Crystal; Symmetry; System; Method; Remark; Result
substitutional W atom in the top layer of Ru(10-10); -; -; r²SCAN+rVV10 on rescaled rev-vdW-DF2 geometries; the same calculation in rev-vdW-DF2 missed its lab check on pure metals; "E_f(W_Ru) with respect to solid W and Ru -0.11 eV; E_seg (vs. equivalent site 4.6 Å deep, negative when this site is preferred) 0.10 eV"
the gas-phase abstraction Ni(tmeda)Cl2 + CH3 → Ni(tmeda)Cl + CH3Cl; -; tmeda: tetramethylethylenediamine; ωB97X-D3(BJ); -; "reaction entropy change ΔS at 298 K and a pressure of 1 bar 16.6 J/(mol K); ΔZPE of reaction 14.1 kJ mol⁻¹"
alpha-quartz SiO2; No. 154; (N_O–Mg_Si) defect complex, charge +2, spin 1/2, about C1 symmetry, nucleus: O with 2 Si at 1.60 to 1.63 Å, 3.7 Å from the atom with the most spin; r²SCAN on HSE06 geometries; -; "¹⁷O quadrupole coupling constant -5.31 MHz; atomic spin population (Voronoi partitioning) 0.001 electrons"
otherwise H-terminated Si(110); -; band of the Si-H stretch of SiH bonded to three Si (one mode per cell) at the reacting site before the step SiH3CH3(g) → SiH2CH3* + H* (at two bonded surface atoms (bare Si and bare Si)), A_cell = 1.3 nm²; r²SCAN+rVV10; -; "vibrational frequency in the harmonic approximation 2158 cm^-1; 0→1 transition wavenumber (Morse oscillator estimate) 2078 cm^-1; harmonic frequency with H replaced by D 1552 cm^-1"
dissociative attachment process e + CF3OH → H⁻ + CF3O in the gas phase; -; parent molecule: trifluoromethanol; B2GP-PLYP-D3(BJ)//ωB97X-D3(BJ); not checked against measurements; Eth (thermochemical, 0 K) 4.45 eV
clean Mo(110) vs. amorphous SiO2 with 4.1 OH/nm²; -; "initial uptake of tricarbonyl(trimethylenemethane)ruthenium after the inhibitor (dimethylamino)trimethylsilane (100 Pa; a full layer wherever it stays), precursor pressure of 10 Pa"; transition-state theory on r²SCAN+rVV10 (no better than guessing on published processes); "this method missed its lab check on sticking probabilities; first steps on ideal surfaces, not a film's selectivity; one patch of a glass that a learned potential made; the limits are for a further step that takes 1 s or no time; the reference surface relaxed to a lower form; the slab has a lower form; this approach missed its lab check on selectivity; uptake on Mo(110) is rough; uptake on SiO2 is rough"; "lower limit of log10 of the uptake-rate ratio Mo(110)/SiO2 at 150 °C 26.0; lower limit of log10 of the uptake-rate ratio Mo(110)/SiO2 at 250 °C 21.0; upper limit of log10 of the uptake rate on Mo(110) over that on SiO2 at 150 °C 29.7; upper limit of log10 of the uptake rate on Mo(110) over that on SiO2 at 250 °C 25.9"
gaseous TiMeCl2⁻; -; triplet, anion of: dichloro(methyl)titanium; ωB97X-D3(BJ); -; "Ti–C distance 2.179 Å; shortest center-to-ligand Ti-Cl distance 2.354 Å; max. central atom-ligand distance d(Ti-Cl) 2.377 Å; θ_min(C–Ti–Cl) 108 °; max. bond angle C-Ti-Cl 123 °; ∠Cl–Ti–Cl 130 °"
bare Ru(0001) versus dried amorphous SiO2, with strained, exposed Si and 1.4 free OH per nm²; -; "initial uptake of tricarbonyl(trimethylenemethane)ruthenium after the inhibitor aniline (100 Pa; a full layer wherever it stays), precursor pressure of 10 Pa"; transition-state theory on optB88-vdW//r²SCAN+rVV10 (no better than guessing on published processes); "r2SCAN+rVV10 missed its lab check on sticking probabilities; first steps on ideal surfaces, not a film's selectivity; one patch of a glass that a learned potential made; the limits are for a further step that takes 1 s or no time; the slab has a lower form; this approach missed its lab check on selectivity; uptake on Ru(0001) may be too high; uptake on dried SiO2 may be too high"; "lower limit of log10 of the uptake rate on Ru(0001) over that on dried SiO2 (250 °C) 8.7; lower limit of log10 of the uptake rate on Ru(0001) over that on dried SiO2 (350 °C) 5.0; upper limit of log10 of the uptake rate on Ru(0001) over that on dried SiO2 (250 °C) 11.4; upper limit of log10 of the uptake rate on Ru(0001) over that on dried SiO2 (350 °C) 10.1"